compound, space group, system, method, remark, result
Ta2PtPd, Amm2, on the lattice of Zr2PtPd, WC, -, average DOS within approximately ±0.2 eV of the Fermi level 1.270 states/eV per atom; average Fermi velocity 2.286 10⁵ m/s
S2 Ta1 Te2 W1, No. 156, -, r2SCAN+rVV10, -, average DOS within approximately ±0.2 eV of the Fermi level 0.535 states/eV per atom
NbCu4, I4/m, -, DFT-LDA, -, average DOS within approximately ±0.2 eV of the Fermi level 0.662 states/eV per atom
Nb5 Pb1, No. 65, -, hybrid DFT (HSE06), -, average DOS within approximately ±0.2 eV of the Fermi level 0.623 states/eV per atom; G_VRH 59.57 GPa; Hill-averaged Young's modulus 160.1 GPa; Poisson's ratio (Voigt–Reuss–Hill average) 0.344; longitudinal acoustic velocity (polycrystalline average) 5.013 km/s; transverse acoustic velocity vT in polycrystalline form 2.444 km/s
Mo4AlSnC2, P-6m2, on the lattice of Nb4AlSnC2, r2SCAN+SOC, -, average DOS within approximately ±0.2 eV of the Fermi level 0.722 states/eV per atom
ScZrRuFe, F-43m, -, DFT (PBEsol), -, average DOS within approximately ±0.2 eV of the Fermi level 0.765 states/eV per atom; average Fermi velocity 3.946 10⁵ m/s
S1 Zr2, No. 194, -1.5% uniaxial strain along [0001], DFT (r2SCAN), -, average DOS within approximately ±0.2 eV of the Fermi level 0.358 states/eV per atom; E_strain 3.086 meV atom⁻¹; uniaxial stress (tension positive) -3.365 GPa
Ag3TiAl4, P4/mmm, -, DFT (PBEsol), -, average DOS within approximately ±0.2 eV of the Fermi level 0.436 states/eV per atom
Au1 La1 Mg1 Pt1, No. 160, -, vdW-DF-cx, -, average DOS within approximately ±0.2 eV of the Fermi level 0.449 states/eV per atom; average Fermi velocity 5.846 10⁵ m/s
Ba1 Ge2 Mg2, No. 139, on the lattice of BaMg2Au2, rev-vdW-DF2, -, average DOS within approximately ±0.2 eV of the Fermi level 0.520 states/eV per atom
La2AsTe, R3m, -, DFT (r2SCAN), -, "average DOS within approximately ±0.2 eV of the Fermi level 0.654 states/eV per atom; average Fermi velocity 3.105 10⁵ m/s; unscreened plasma energy averaged over polarisation directions 2.593 eV; ħω_p,ab 3.046 eV; free-carrier plasma energy in the c direction 1.272 eV; ρ × λ (directional average) 25.95 10⁻¹⁶ Ω m²"
Au1 La1 Sn1, No. 186, +1% biaxial strain in the (0001) plane, DFT (PBEsol), "doubtful: the average over energy may be far from the value at the Fermi level itself, and can even change the other way", average DOS within approximately ±0.2 eV of the Fermi level 0.216 states/eV per atom
Co1 Ga1 Ti2, No. 216, -, MS2, doubtful, average DOS within approximately ±0.2 eV of the Fermi level 0.785 states/eV per atom; average Fermi velocity 1.740 10⁵ m/s; spin polarisation near the Fermi level 95.55 %; largest atomic spin magnetic moment 1.244 Bohr magnetons
ordered HfI0.5Cl0.5Br2, No. 6, -, rVV10, -, average DOS within approximately ±0.2 eV of the Fermi level 0.462 states/eV per atom; G_VRH 9.97 GPa; Hill-averaged Young's modulus 25.29 GPa; Poisson's ratio (Voigt–Reuss–Hill average) 0.268
rhombohedral Bi, No. 166, -, DFT-LDA, -, average DOS within approximately ±0.2 eV of the Fermi level 0.105 states/eV per atom
Ca2YS3, P-3m1, -1.5% uniaxial strain along [0001], r2SCAN+D3(BJ), -, average DOS within approximately ±0.2 eV of the Fermi level 0.218 states/eV per atom; E_strain 1.557 meV atom⁻¹; uniaxial stress (tension positive) -1.499 GPa
La2AuGe, Amm2, -, DFT (r2SCAN), -, average DOS within approximately ±0.2 eV of the Fermi level 0.695 states/eV per atom; average Fermi velocity 2.828 10⁵ m/s; unscreened plasma energy averaged over polarisation directions 2.689 eV; ρ × λ (directional average) 24.73 10⁻¹⁶ Ω m²
TaNi5, Cmmm, -1.5% biaxial strain in the (001) plane, hybrid DFT (HSE06), -, average DOS within approximately ±0.2 eV of the Fermi level 0.437 states/eV per atom; E_strain 5.166 meV atom⁻¹; direction-averaged in-plane stress σip (positive for tension) -4.918 GPa
Au1 Ir1 Sr4, No. 123, -, hybrid DFT (HSE06), -, average DOS within approximately ±0.2 eV of the Fermi level 0.210 states/eV per atom
Pt2CuZn, Fm-3m, -, DFT-LDA, -, average DOS within approximately ±0.2 eV of the Fermi level 0.168 states/eV per atom; average Fermi velocity 9.981 10⁵ m/s
Al6 Ir1 Rh1 Ti1, No. 99, -, hybrid DFT (HSE06), -, average DOS within approximately ±0.2 eV of the Fermi level 0.407 states/eV per atom
As1 Hf1 Nb1 P1, No. 187, -, rSCAN, -, average DOS within approximately ±0.2 eV of the Fermi level 0.419 states/eV per atom
Mo1 Ta2 W4, No. 166, -, SOGGA, -, average DOS within approximately ±0.2 eV of the Fermi level 0.381 states/eV per atom
TiAl2Si2, P-3m1, on the lattice of ScAl2Si2, DFT (r2SCAN), -, "average DOS within approximately ±0.2 eV of the Fermi level 0.491 states/eV per atom; unscreened plasma energy averaged over polarisation directions 2.463 eV; ħω_p,ab 2.734 eV; free-carrier plasma energy in the c direction 1.800 eV; ρ × λ (directional average) 28.45 10⁻¹⁶ Ω m²; (ρλ)_ab 24.37 10⁻¹⁶ Ω m²"